PBEsol on HSE06 geometries predicts that Si on Al's site next to Zr on Al's site in wurtzite AlN (P63mc) (charge +1, spin 1/2, about C1 symmetry, nucleus: Al with 4 N at 1.88 to 1.90 Å, 3.28 Å from the atom with the most spin) has a quadrupole coupling eQVzz/h of ²⁷Al of -1.58 MHz and a net spin on the atom (in its Voronoi cell) of 0.011 electrons.